Computed values

Compound	Functional	Remark	Nearest Ta neighbor distance in the transition-state geometry of the most favorable hop [Å]	hTS of the easiest hop (zero at the clean surface's outermost atom) [Å]	Bader charge in the transition state (TS) of the easiest hop [e]	Unsigned Hirshfeld spin moment of the adatom in the transition state for the easiest hop [μ_B]
single Cu adatom on the Ta(110) surface alloy with 25 at.% Mo in the outermost layer	r2SCAN+rVV10	the added element's arrangement is assumed	2.50	1.99	-0.40	0.00